Q: What does r²SCAN give for an O atom (neighbours In at 2.06 Å (which has 5 O), In at 2.12 Å (5 O), In at 2.20 Å (6 O); 2.49 Å from the defect) at interstitial H (charge -1; as H on metal; nearest metals Zn at 1.7 Å, In at 1.8 Å, In at 2.8 Å, Ga at 3.3 Å and Zn at 3.5 Å) in amorphous InGaZnO4 (cooled at 3 K/ps) (remark: such values missed their lab check; a learned potential made the glass; usually not the lowest form at this charge)?
A: The quadrupole coupling C_Q of ¹⁷O is 5.96 MHz and the field-gradient asymmetry η is 0.26.